First-principles data

With PET-OMAD-S (machine-learned potential), we obtain for CsF2 (I4/mmm) (+3.6% shear strain between [110] and [001]) (remark: doubtful: the differences between the cells may be largely numerical noise or rounding; without LO-TO splitting) a highest-frequency Γ mode without LO–TO splitting of 369 1/cm. With PBEsol, we obtain for orthorhombic ordered In$_{0.2}$Ga$_{0.8}$As$_{0.4}$Sb$_{0.6}$ (No. 44) (+2% biaxial strain in the (001) plane, other dimensions held) (remark: without LO-TO splitting) a highest-frequency Γ mode without LO–TO splitting of 233 1/cm. Calculations on Cs2AuAlH6 (Cm) (on the lattice of Cs2AuGaH6) with HSE06 (remark: doubtful: it relaxed to a cell whose proportions differ from the given one's by over 8%; without LO-TO splitting) yield a highest-frequency Γ mode without LO–TO splitting of 2061 1/cm. With SG4, we obtain for Ba2Al4Si3Sn (P-4m2) (remark: without LO-TO splitting) a highest-frequency Γ mode without LO–TO splitting of 354 1/cm. With SevenNet-l3i5 (machine-learned potential), we obtain for Ti2Ag4Ni2B (I4/mmm) (remark: without LO-TO splitting) a highest-frequency Γ mode without LO–TO splitting of 534 1/cm. Calculations on rhombohedral CdNi$_2$Sr (No. 166) with HSE06 (remark: without LO-TO splitting) yield a highest-frequency Γ mode without LO–TO splitting of 218 1/cm. Calculations on orthorhombic CoPS (No. 31) (+2% uniaxial strain along [100], other dimensions held) with PBEsol (remark: without LO-TO splitting) yield a highest-frequency Γ mode without LO–TO splitting of 453 1/cm. Calculations on tetragonal ordered NaIn$_{0.5}$Ga$_{0.5}$Se$_2$ (No. 121) with HSE06 (remark: without LO-TO splitting) yield a highest-frequency Γ mode without LO–TO splitting of 261 1/cm.